Computed values

With rev-vdW-DF2//r2SCAN+rVV10, we obtain for the reaction H2Se(g) → SeH* + H* (dissociative adsorption; SeH goes to the In atom and H to the As atom) at two bonded surface atoms (bare In and bare As) on clean (110)-oriented InAs surface (slab model with a 1.57 nm² lateral cell) (remark: r2SCAN+rVV10 missed its lab check on barriers) a transition-state energy relative to the adsorbed state of 0.76 eV, an apparent activation energy (TS relative to the separated reactants) of 0.03 eV and a reverse barrier of 0.94 eV.
Calculations on a C atom (bonded to 2 H and O, and to Ir of the surface) of intact adsorbed HCHO on (111) surface of iridium with 25% of its fcc hollows occupied by oxygen in a 2×2 superstructure (adsorbed at a surface density of 0.98 × 10¹⁴ per cm²) with r2SCAN ΔSCF on r2SCAN+rVV10 geometries (remark: at best metastable, as a reacted form is lower) yield a C 1s core-level binding energy relative to EF (calibrated against one experimental peak) of 284.25 eV.
Calculations on the B_Al–Nᵢ pair in wurtzite aluminium nitride in P6₃mc, hexagonal (charge 0, spin 1/2, about Cs symmetry, nucleus: Al with 5 N at 1.92 to 2.07 Å, 2.07 Å from the atom with the most spin) with HSE06 yield a quadrupole coupling constant CQ(²⁷Al) of 2.24 MHz, an asymmetry parameter η of 0.54, a net spin within the atom's Voronoi cell of -0.003 electrons, a PAW-sphere s spin population of the atom of -0.001 electrons and a p contribution to the site's PAW-sphere spin magnetisation of -0.003 electrons.
Calculations on the Sn-O bond-breaking step in wet etching of a tin-oxo resist by aqueous HF (cluster model Sn(CH₃)₂(OH)-OSn(OH)₂CH₃) (3 additional explicit water molecules, 1 M etchant, pathway in which the metal first binds the incoming group) with LC-ωPBE-D3(BJ)/SMD//B3LYP-D4 (remark: this method missed its lab check; includes the metal's uptake of water; the metal may hold too few waters; forms with a further bridge, which can be much lower, were left out) yield a ΔGRC relative to isolated reactants (T = 25 °C) of -15.3 kJ/mol, a ΔG(separated reactants → TS1) for Sn-F formation with 3 H transfers at 25 °C of 1.1 kJ/mol, a G_rel of the 1st intermediate (intact bond, new metal-bound group other than H2O, T = 25 °C, referenced to separated reactants) of -29.0 kJ/mol, a Gibbs free energy of TS2 (2 H transfers) relative to the separated reactants at 25 °C of -7.6 kJ/mol, a G_rel of intermediate 2 after coordination of a new non-water ligand to the metal and before bond cleavage (25 °C, reference: separated reactants) of -32.7 kJ/mol and a Gibbs free energy change from the separated reactants to the product complex at 25 °C of -19.3 kJ/mol.
Calculations on cleavage along the (211) plane of cubic SrF₂ (strontium difluoride) in Fm3̄m, cubic (C1 (fluorite) structure, split between adjacent atomic planes spaced 1.18 Å, Sr and F in the top layer of each half) with PBEsol on rescaled r2SCAN geometries (remark: not checked against measurements; the clean faces are a reconstruction, which may need heat to form) yield a work of cleavage into two relaxed (1×1) surfaces of 1.176 J/m2.
With LAK on r2SCAN geometries, we obtain for 3C-SiC (F-43m) with Be on 3.12% of the C sites (1.5×10²¹ cm⁻³) (periodic array of neutral dopants, at the undoped r2SCAN lattice, site symmetry -42m, no spin-orbit coupling) (remark: not checked against measurements; another form is close in energy, and other methods may prefer it; the valence band edge is ill-defined) a calculated center of gravity of the majority-spin in-gap impurity band relative to the valence-band maximum of 0.53 eV, a calculated lowest energy of the dopant-induced majority-spin band in the gap, referenced to the top of the valence band of 0.14 eV, a calculated top of the majority-spin in-gap impurity band relative to the VBM of 0.79 eV, a fractional occupation of the majority-spin impurity band in the band gap of 100 %, a dopant (Be) contribution to the spin-majority defect band in the gap of 24 % and a contribution of the atoms neighboring Be to the majority-spin in-gap impurity band of 26 %.
Calculations on an In atom (with a share of the trapped electrons; neighbours O at 2.20, 2.26, 2.28 and 2.36 Å; nearest metal In at 2.95 Å; 1.86 Å from the defect) at an O vacancy holding one H (charge -1; as H on metal; the missing O was bonded to 1 In, 1 Ga and 1 Zn; nearest metals In at 1.9 Å, Ga at 2.0 Å, Zn at 2.4 Å, In at 2.5 Å and Ga at 3.0 Å) in amorphous indium gallium zinc oxide with an atomic ratio of In:Ga:Zn = 3:2:1 with LAK ΔSCF on r2SCAN geometries (remark: not checked against measurements; a learned potential made the glass; it may ionize in a larger cell; metals trap two of the electrons, and in HSE06 such forms are almost never as stable as charge +1; includes a lasting rearrangement of the glass; without the cell's charged background, about 0.2 eV higher per unit of positive charge) yield an In 3d core-level binding energy shift relative to the In average in the defect-free film of -0.41 eV.
With HSE06, we obtain for the F_O–Zr_Al pair in α-aluminum(III) oxide (lowest-energy configuration for each charge state) (remark: the spin is unsure; not checked against measurements) a formation energy relative to the unstrained crystal at -1.5% hydrostatic volume strain, defect charge 0 of 408 meV, a formation energy relative to the unstrained crystal at +1.5% hydrostatic volume strain, defect charge 0 of -401 meV, a strain-induced shift in formation energy under -2% in-plane biaxial strain on (001), charge state q = 0 of 555 meV, a formation energy at -1% strain under [100] uniaxial stress relative to the unstrained crystal, charge state 0, energetically most favourable orientation of 48 meV and a formation energy at +1% strain under [100] uniaxial stress relative to the unstrained crystal, charge state 0, energetically most favourable orientation of -200 meV.